Pr2O2Te (103) with a Sc3InN (110) overlayer / r²SCAN+rVV10 with HSE06 band edges (remark: this method failed a lab check: a barrier's change between two metals on one substrate; 4f levels left out) / n-type Schottky barrier 0.44 eV / p-type Schottky barrier 1.81 eV
amorphous SiO2/largely crystalline HfO2 with a mixed oxide layer of 50% In and 50% Na / r2SCAN (remark: a learned potential made the glass) / ΔVt -0.918 V / added thickness 1.966 Å / energy per cation with respect to the bulk crystalline oxide -0.521 eV
triclinic HfZrO4 (110) [baddeleyite (110)]/ScPO4 (110) interface / r²SCAN+rVV10 with HSE06 band edges / valence band offset of HfZrO4 with respect to ScPO4 0.94 eV / conduction band offset of HfZrO4 with respect to ScPO4 -0.40 eV
β-Al0.75In0.25GaO3/β-Al0.5Ga1.5O3 interface, strained to β-Al0.5Ga1.5O3 (010) / a dielectric-dependent hybrid with spin–orbit coupling (remark: this method failed a lab check: barrier for holes) / valence band offset of β-Al0.75In0.25GaO3 with respect to β-Al0.5Ga1.5O3 -0.004 eV
P4/mbm Ta3B2(100) on P-6m2 TaN(10-10) / r²SCAN+rVV10 / interface separation energy 3.50 J/m^2 / shortest distance across the interface 1.97 Å / contact potential difference -1.14 eV
P-1 HfZrO4(001) on Im-3m W(100) / r²SCAN+rVV10 (remark: this method missed its lab check) / cross-plane DC dielectric constant of the film 15.4
YH2–InAs (001) interface / r²SCAN with HSE06 band edges (remark: this method failed its lab check) / n-type Schottky barrier -0.37 eV / p-type Schottky barrier 0.62 eV
Im-3m Nb(110) on P63mc CdSe(10-10) / r²SCAN+rVV10 with HSE06 band edges (remark: this method failed a lab check: a barrier's change between two metals on one substrate) / n-type Schottky barrier 0.14 eV / p-type Schottky barrier 1.32 eV
TiZn3–Ge (001) interface / r²SCAN with HSE06 band edges (remark: this method failed its lab check) / n-type Schottky barrier 0.43 eV / p-type Schottky barrier 0.22 eV
TaB2 (10-11) covered by YCu5 (11-21) / r²SCAN+rVV10 / interface separation energy 3.20 J/m^2 / shortest distance across the interface 2.05 Å / contact potential difference -0.40 eV
BeS (110) covered by Rh (110) / r²SCAN+rVV10 (remark: this method failed a lab check: work of separation) / interface separation energy 1.79 J/m^2
BaLu/Al2O3 stack / r2SCAN (remark: a learned potential made the glass; this method failed a lab check: effective work function on HfO₂) / effective work function 3.213 eV
Sr0.5Pb0.5HfO3/KTaO3 interface, strained to KNbO3 (001) / a dielectric-dependent hybrid with spin–orbit coupling / valence band offset of Sr0.5Pb0.5HfO3 with respect to KTaO3 0.956 eV / calculated bandgap of Sr0.5Pb0.5HfO3 3.891 eV / calculated bandgap of KTaO3 3.755 eV
ZrO2 on a Si3Ge substrate / r2SCAN (remark: a learned potential made the glass; this method failed its lab check) / insulator mass density ρ 5.262 g cm⁻³ / optical permittivity of the dielectric 4.525
Al-terminated LiAlO2 (101) (γ-LiAlO2 structure)–Pd (111) interface / r²SCAN+rVV10 (remark: this method failed a lab check: a work of adhesion's change between two substrates) / work of interfacial separation per unit area 1.38 J/m^2 / Wad (capped at 2γ_metal) 1.38 J/m^2 / wetting angle θ 106 degrees
Ag (111) covered by HfO2 (011) [Pbca] / r²SCAN+rVV10 (remark: this method missed its lab check) / out-of-plane optical permittivity ε∞,⊥ of the film 4.80